Computed values

Cs2 O5 Se2 (P1, #1) by GGA-PBEsol => average ε∞ 2.517, polarization-averaged long-wavelength refractive index 1.586